* Al6Ag (space group #148): PET-MAD-S 1.6 (machine-learned potential) volume 16.0 Å³ per atom
* Al5Nb (space group #182): DFT-PBE lattice constant a 5.007 Å, lattice constant c 9.050 Å, density 3.850 g/cm³, mean distance to the nearest neighbour 2.810 Å, shortest distance between two atoms 2.808 Å